First-principles data

[r²SCAN+rVV10] Ba6Bi2ON in Fm-3m: colour CIELAB (L*) = 63, colour CIELAB (a*) = -2, colour CIELAB (b*) = -2, colour CIELAB (C*) = 3
[r2SCAN] Ta5Mn4Ru in P4/mmm: colour CIELAB (L*) = 81, colour CIELAB (a*) = -1, colour CIELAB (b*) = 0.00, colour CIELAB (C*) = 1
[r2SCAN] antiperovskite Yb3SnO in Pm-3m: colour CIELAB (L*) = 68, colour CIELAB (a*) = 1, colour CIELAB (b*) = -4, colour CIELAB (C*) = 4
[r2SCAN] TaRuRhAl in F-43m: colour CIELAB (L*) = 74, colour CIELAB (a*) = -1, colour CIELAB (b*) = 1, colour CIELAB (C*) = 1
[r²SCAN+rVV10] Rb2Pd2Hg in R-3m: colour CIELAB (L*) = 67, colour CIELAB (a*) = -2, colour CIELAB (b*) = 4, colour CIELAB (C*) = 4
[r2SCAN] AcCmN2 in R-3m: colour CIELAB (L*) = 57, colour CIELAB (a*) = -1, colour CIELAB (b*) = 2, colour CIELAB (C*) = 2
[r2SCAN] dhcp Al: colour CIELAB (L*) = 97, colour CIELAB (a*) = 0.00, colour CIELAB (b*) = 0.00, colour CIELAB (C*) = 0.00
[r²SCAN+rVV10] In4Bi in Cmce: colour CIELAB (L*) = 91, colour CIELAB (a*) = 1, colour CIELAB (b*) = 0.00, colour CIELAB (C*) = 1